Formula	Symmetry	System	Functional	Result
Ga2Te2S3	C2/m, monoclinic	-	r²SCAN+D3(BJ)	cell volume per atom 26 Å3/atom
AgHg2Ga	R3m, rhombohedral	-	GGA-PBEsol	lowest optical phonon frequency at Γ (imaginary shown as negative) 36.22 cm-1
SrAg2Y	Fm-3m	-	r²SCAN	cell volume per atom 26 Å3/atom
Cd2Hg2SeS2Te	Pm	+1% uniaxial strain along [010]	Stillinger-Weber (force field)	strain energy per atom 0.541 meV atom⁻¹; applied uniaxial stress (σ > 0 for tension) 0.591 GPa